At the harmonic transition-state theory on optB88-vdW//rev-vdW-DF2 level, the Langmuir–Hinshelwood step MoOCl3* + Si(CH3)3* → MoOCl2* + SiCl(CH3)3* on Mo(110) (remark: the same calculation in rev-vdW-DF2 missed its lab check on barriers; only an estimate, as no saddle converged) shows a log10 of the forward rate constant in s⁻¹ (200 °C, per site at unit coverages) of -7.6, a log10 of the forward rate constant in s⁻¹ (300 °C, per site at unit coverages) of -4.1, a log10 of the forward rate constant in s⁻¹ (400 °C, per site at unit coverages) of -1.7 and a log10 of the backward rate constant in s⁻¹ (300 °C, per site at unit coverages) of 3.8.

According to harmonic transition-state theory on r²SCAN+rVV10//rev-vdW-DF2, the reaction H2O* + O* → 2 OH* on Ru(0001) precovered with 11.8 O per nm² (1.02 nm² cell) (remark: the same calculation in rev-vdW-DF2 missed its lab check on clean surfaces' barriers; the layer rearranges into a higher form than its reference, and a lower one may exist) has a log10 of the forward rate constant in s⁻¹ (200 °C, per site at unit coverages) of 6.1, a log10 of the forward rate constant in s⁻¹ (300 °C, per site at unit coverages) of 7.2 and a log10 of the forward rate constant in s⁻¹ (400 °C, per site at unit coverages) of 8.0.

At the harmonic transition-state theory on RPBE//rev-vdW-DF2 level, SiOC(CH3)(CHC(CH3)(O))(a) fragmentation to acac(a) + Si(a) on (211)-oriented rhodium (acac: acetylacetonate) shows a log10 of the forward rate constant in s⁻¹ (200 °C) of 3.6, a log10 of the forward rate constant in s⁻¹ (300 °C) of 5.4, a log10 of the forward rate constant in s⁻¹ (400 °C) of 6.6 and a log10 of the backward rate constant in s⁻¹ (300 °C, per site at unit coverages) of 5.4.

At the harmonic transition-state theory on r²SCAN+rVV10//rev-vdW-DF2 level, the Al(CH3)3I* + ScI2* → Al(CH3)2I* + Sc(CH3)I2* step on the (111) surface of Al3Sc with mixed Al/Sc termination (remark: the same calculation in rev-vdW-DF2 missed its lab check on barriers; an adsorbate has partly split; the saddle is only one stage's, and another may be higher; DFT didn't follow the whole path) shows a log10 of the forward rate constant in s⁻¹ (200 °C, per site at unit coverages) of 9.6, a log10 of the forward rate constant in s⁻¹ (300 °C, per site at unit coverages) of 10.1 and a log10 of the forward rate constant in s⁻¹ (400 °C, per site at unit coverages) of 10.5.

According to harmonic transition-state theory on rev-vdW-DF2, the reaction SiCl2N(CH3)2* → SiClN(CH3)2* + Cl* on Si-terminated hexagonal MoSi2(10-11) (remark: this method missed its lab check on barriers) has a log10 of the forward rate constant in s⁻¹ (200 °C) of 9.4, a log10 of the forward rate constant in s⁻¹ (300 °C) of 10.1, a log10 of the forward rate constant in s⁻¹ (400 °C) of 10.5 and a log10 of the backward rate constant in s⁻¹ (300 °C, per site at unit coverages) of 4.6.

At the harmonic transition-state theory on r²SCAN+rVV10//rev-vdW-DF2 level, the step from cyclo[CH(O)CHCH2CH2CHCH]* and O* (initial state) to cyclo[CH(O)CHCH2CHCHCH]* and OH* (final state) on the Ir(211) facet (remark: the same calculation in rev-vdW-DF2 missed its lab check on barriers) shows a log10 of the forward rate constant in s⁻¹ (200 °C, per site at unit coverages) of -0.1, a log10 of the forward rate constant in s⁻¹ (300 °C, per site at unit coverages) of 2.1, a log10 of the forward rate constant in s⁻¹ (400 °C, per site at unit coverages) of 3.7 and a log10 of the backward rate constant in s⁻¹ (300 °C, per site at unit coverages) of -3.0.

At the harmonic transition-state theory on optB88-vdW//rev-vdW-DF2 level, W(CH3)Cl4* dissociation into WCl4* and CH3* on W(110) (remark: the same calculation in rev-vdW-DF2 missed its lab check on barriers) shows a log10 of the forward rate constant in s⁻¹ (200 °C) of 8.1, a log10 of the forward rate constant in s⁻¹ (300 °C) of 9.0, a log10 of the forward rate constant in s⁻¹ (400 °C) of 9.5 and a log10 of the backward rate constant in s⁻¹ (300 °C, per site at unit coverages) of 4.1.

At the harmonic transition-state theory on RPBE//rev-vdW-DF2 level, the reaction AlH(EtCp)* → AlH* + (EtCp)* on Al/Co-terminated CoAl(110) (remark: may include the slab's own magnetism; no saddle, and the path may rise further) shows a log10 of the forward rate constant in s⁻¹ (200 °C) of 6.9, a log10 of the forward rate constant in s⁻¹ (300 °C) of 8.1, a log10 of the forward rate constant in s⁻¹ (400 °C) of 8.9 and a log10 of the backward rate constant in s⁻¹ (300 °C, per site at unit coverages) of 3.6.

At the harmonic transition-state theory on rev-vdW-DF2 level, the surface reaction MoO(OH)(ads) + H(ads) → MoO(ads) + H2O(ads) on Mo/N-terminated β-Mo2N(001) (remark: this method missed its lab check on barriers; the program warned about an electronic state; the saddle is only one stage's, and another may be higher; DFT didn't follow the whole path) shows a log10 of the forward rate constant in s⁻¹ (200 °C, per site at unit coverages) of -11.4, a log10 of the forward rate constant in s⁻¹ (300 °C, per site at unit coverages) of -7.1, a log10 of the forward rate constant in s⁻¹ (400 °C, per site at unit coverages) of -4.1 and a log10 of the backward rate constant in s⁻¹ (300 °C, per site at unit coverages) of 10.8.

At the harmonic transition-state theory on optB88-vdW//rev-vdW-DF2 level, the loss of one H atom from adsorbed CH3C(CH)(CH3)NH2 to the Co(0001) surface, leaving CH3C(C)(CH3)NH2* and H* (remark: the same calculation in rev-vdW-DF2 missed its lab check on barriers) shows a log10 of the forward rate constant in s⁻¹ (200 °C) of 10.8, a log10 of the forward rate constant in s⁻¹ (300 °C) of 11.2, a log10 of the forward rate constant in s⁻¹ (400 °C) of 11.5 and a log10 of the backward rate constant in s⁻¹ (300 °C, per site at unit coverages) of 8.6.

At the harmonic transition-state theory on rev-vdW-DF2 level, the reaction Ti(NH3)Br2* → Ti(NH3)Br* + Br* on N/Ti-terminated TiN(100) (remark: this method missed its lab check on barriers) shows a log10 of the forward rate constant in s⁻¹ (200 °C) of 2.8, a log10 of the forward rate constant in s⁻¹ (300 °C) of 4.8 and a log10 of the forward rate constant in s⁻¹ (400 °C) of 6.2.

According to harmonic transition-state theory on rev-vdW-DF2, the reaction TiH(N(CH3)2)2Cl* + H* → Ti(N(CH3)2)2Cl* + H2* on Al-terminated γ-TiAl(110) (remark: this method missed its lab check on barriers; the saddle is only one stage's, and another may be higher; DFT didn't follow the whole path) has a log10 of the forward rate constant in s⁻¹ (200 °C, per site at unit coverages) of -2.4, a log10 of the forward rate constant in s⁻¹ (300 °C, per site at unit coverages) of 0.2, a log10 of the forward rate constant in s⁻¹ (400 °C, per site at unit coverages) of 2.0 and a log10 of the backward rate constant in s⁻¹ (300 °C, per site at unit coverages) of 5.3.

According to harmonic transition-state theory on optB88-vdW//rev-vdW-DF2, the reaction CH2CCHC* → CH2CCC* + H* on Sc/Si-terminated ScSi(010) (axes c < a < b) (remark: the same calculation in rev-vdW-DF2 missed its lab check on barriers) has a log10 of the forward rate constant in s⁻¹ (200 °C) of 2.3, a log10 of the forward rate constant in s⁻¹ (300 °C) of 4.2, a log10 of the forward rate constant in s⁻¹ (400 °C) of 5.5 and a log10 of the backward rate constant in s⁻¹ (300 °C, per site at unit coverages) of 4.6.

According to harmonic transition-state theory on optB88-vdW//rev-vdW-DF2, the reaction Ru(acac)2(CO)2* → Ru(acac)2(CO)* + CO* on Al-terminated RuAl(100) precovered with 1.9 acac per nm² (1.61 nm² cell, acac: acetylacetonate) (remark: the same calculation in rev-vdW-DF2 missed its lab check on clean surfaces' barriers; the barrier may be too high, as the path starts above the reactants' lowest state; the saddle has no imaginary mode on a rigid slab; may be too fast, as any rise to the separated fragments isn't counted) has a log10 of the forward rate constant in s⁻¹ (200 °C) of -2.2, a log10 of the forward rate constant in s⁻¹ (300 °C) of 0.5 and a log10 of the forward rate constant in s⁻¹ (400 °C) of 2.3.

At the harmonic transition-state theory on RPBE//rev-vdW-DF2 level, dissociation of adsorbed SiClCH3 into SiCH3* and Cl* on Si-terminated NbSi2(10-12) (remark: only an estimate, as no saddle converged) shows a log10 of the forward rate constant in s⁻¹ (200 °C) of 8.4, a log10 of the forward rate constant in s⁻¹ (300 °C) of 9.1, a log10 of the forward rate constant in s⁻¹ (400 °C) of 9.6 and a log10 of the backward rate constant in s⁻¹ (300 °C, per site at unit coverages) of 3.3.